Q: What does transition-state theory on r2SCAN+rVV10 (no better than guessing on published processes) give for the initial uptake of bis(cyclopentadienyl)ruthenium after the inhibitor acetylacetone (enol) (100 Pa; a full layer wherever it stays) on clean (0001) surface of ruthenium in comparison with amorphous SiO$_{2}$ bearing 4.1 OH per square nanometer (precursor at 10 Pa) (remark: this method missed its lab check on sticking probabilities; first steps on ideal surfaces, not a film's selectivity; one patch of a glass that a learned potential made; the slab has a lower form; this approach missed its lab check on selectivity; uptake on Ru(0001) may be too high)?
A: The log10 of the uptake rate ratio of Ru(0001) to SiO$_{2}$ at 150 °C is 7.8, the log10 of the uptake rate ratio of Ru(0001) to SiO$_{2}$ at 250 °C is 5.4 and the log10 of the uptake rate ratio of Ru(0001) to SiO$_{2}$ at 350 °C is 3.8.